Calculated properties

Within r²SCAN, MnCo2CuAl4 in Cmmm is found to have a max. atomic moment of 2.37 Bohr magnetons, a magnetization of 0.09 T, a Fermi-level spin polarization magnitude of 23 % and an energetic preference for ferromagnetism over the lowest-lying alternative ordering of -6 meV per magnetic atom.